HSE06 on r2SCAN geometries gives an O atom (bonded to 1 Ga and 2 Zn; 3.18 Å from the defect) at an O vacancy holding two H (charge +2; as one H on metal and a hydroxyl; the missing O was bonded to 4 Zn; nearest metals Zn at 1.9 Å, Zn at 1.9 Å, Zn at 2.3 Å, Zn at 2.9 Å and Zn at 3.1 Å) in amorphous Ga-Zn oxide (Ga:Zn = 1:5) (remark: such values missed their lab check; a learned potential made the glass) a ¹⁷O QCC (C_Q) of 4.64 MHz. DFT (r2SCAN) gives an O atom (bonded to 1 In and 4 Zn; 3.13 Å from the defect) at an O vacancy (charge +2; the missing O was bonded to 2 In and 1 Zn; nearest metals Zn at 2.4 Å, Zn at 2.6 Å, In at 2.7 Å, In at 3.0 Å and In at 3.1 Å) in amorphous In-Ga-Zn oxide (In:Ga:Zn = 2:1:3) (remark: such values missed their lab check; a learned potential made the glass) a ¹⁷O QCC (C_Q) of -1.90 MHz and an EFG asymmetry parameter η of 0.34. HSE06 on r2SCAN geometries gives an O atom (bonded to 3 Ga; 3.92 Å from the defect) at an O vacancy (charge +2; the missing O was bonded to 3 Ga; nearest metals Ga at 1.9 Å, Ga at 2.6 Å, Ga at 2.8 Å, Ga at 3.0 Å and Ga at 3.0 Å) in amorphous Ga-Zn-O with Ga:Zn = 5:1 (remark: such values missed their lab check; a learned potential made the glass; includes a lasting rearrangement of the glass) a ¹⁷O QCC (C_Q) of 5.18 MHz. HSE06 on r2SCAN geometries gives an O atom (bonded to 1 Ga and 2 Zn; 3.58 Å from the defect) at an O vacancy (charge 0; the missing O was bonded to 2 Ga and 1 Zn; nearest metals Ga at 1.7 Å, Zn at 1.9 Å, Ga at 2.9 Å, Ga at 3.0 Å and Ga at 3.6 Å) in amorphous Ga-Zn-O with Ga:Zn = 1:1 (remark: such values missed their lab check; a learned potential made the glass; includes a lasting rearrangement of the glass) a ¹⁷O QCC (C_Q) of 5.34 MHz. HSE06 on r2SCAN geometries predicts that an O atom (bonded to 3 Ga; 2.76 Å from the defect) at an O vacancy holding one H (charge +1; as H on metal; the missing O was bonded to 4 Ga; nearest metals Ga at 1.9 Å, Ga at 2.1 Å, Ga at 2.5 Å, Ga at 2.7 Å and Ga at 3.0 Å) in amorphous In-Ga oxide (In:Ga = 1:5) (remark: such values missed their lab check; a learned potential made the glass; the structure isn't a minimum in HSE06; includes a lasting rearrangement of the glass) has a ¹⁷O QCC (C_Q) of 7.02 MHz. DFT (r2SCAN) predicts that an O atom (bonded to 2 In and 1 Zn; 3.50 Å from the defect) at an O vacancy with one H 2.2 Å away (charge -1; as H on metal; the missing O was bonded to 2 In and 1 Zn; the metals nearest to the vacant site are In at 1.6 Å, Zn at 1.7 Å, In at 2.4 Å, Ga at 3.3 Å and In at 3.5 Å) in amorphous In-Ga-Zn oxide (In:Ga:Zn = 3:1:1) (remark: such values missed their lab check; a learned potential made the glass; it may ionize in a larger cell; metals trap two of the electrons, and in HSE06 such forms are almost never as stable as charge +1) has a ¹⁷O QCC (C_Q) of 4.68 MHz and an EFG asymmetry parameter η of 0.62. DFT (r2SCAN) gives an O atom (bonded to 4 In at 2.17 to 2.28 Å) in amorphous 10:1:1 indium-gallium-zinc oxide (quenched structure 6, no defects) (remark: such values missed their lab check; a learned potential made the glass) a ¹⁷O QCC (C_Q) of -2.01 MHz and an EFG asymmetry parameter η of 0.71. LAK on r2SCAN geometries predicts that an O atom (bonded to 3 In and 1 Zn; 3.75 Å from the defect) at interstitial H (charge -1; as a hydroxyl; nearest metals Zn at 2.2 Å, In at 2.3 Å, In at 2.4 Å, In at 2.6 Å and Zn at 2.7 Å) in amorphous In-Zn oxide (In:Zn = 2:1) (remark: such values missed their lab check; a learned potential made the glass; it may ionize in a larger cell; metals trap two of the electrons, and in HSE06 such forms are almost never as stable as charge +1; includes a lasting rearrangement of the glass) has a ¹⁷O QCC (C_Q) of 1.89 MHz. HSE06 on r2SCAN geometries gives an O atom (bonded to 2 In and 2 Zn; 3.46 Å from the defect) at an O vacancy (charge +2; the missing O was bonded to 2 In and 2 Zn; nearest metals Zn at 1.7 Å, In at 2.2 Å, In at 2.3 Å, Zn at 2.9 Å and Zn at 3.2 Å) in amorphous In-Zn-O with In:Zn = 1:2 (remark: such values missed their lab check; a learned potential made the glass) a ¹⁷O QCC (C_Q) of -2.88 MHz. HSE06 on r2SCAN geometries gives an O atom (bonded to 1 In, 2 Ga and 1 Zn; 3.48 Å from the defect) at interstitial H (charge -1; as a hydroxyl; nearest metals Ga at 2.5 Å, Zn at 2.7 Å, In at 2.7 Å, Ga at 3.0 Å and In at 3.0 Å) in amorphous 1:4:1 indium-gallium-zinc oxide (remark: such values missed their lab check; a learned potential made the glass; it may ionize in a larger cell; metals trap two of the electrons, and in HSE06 such forms are almost never as stable as charge +1; includes a lasting rearrangement of the glass) a ¹⁷O QCC (C_Q) of 3.38 MHz. LAK on r2SCAN geometries predicts that an O atom (bonded to 4 In; 2.76 Å from the defect) at an O vacancy holding one H (charge -1; as H on metal; the missing O was bonded to 4 In; nearest metals In at 1.6 Å, In at 2.0 Å, In at 2.3 Å, In at 2.7 Å and In at 3.8 Å) in amorphous 4:1:1 indium-gallium-zinc oxide (remark: such values missed their lab check; a learned potential made the glass; it may ionize in a larger cell; metals trap two of the electrons, and in HSE06 such forms are almost never as stable as charge +1) has a ¹⁷O QCC (C_Q) of 2.95 MHz. LAK on r2SCAN geometries predicts that an O atom (bonded to 1 In and 2 Ga; 3.81 Å from the defect) at an O vacancy (charge +2; the missing O was bonded to 3 In and 1 Ga; nearest metals In at 2.0 Å, In at 2.1 Å, Ga at 2.3 Å, In at 2.5 Å and Ga at 3.3 Å) in amorphous In-Ga-O with In:Ga = 1:1 (remark: such values missed their lab check; a learned potential made the glass) has a ¹⁷O QCC (C_Q) of 4.40 MHz.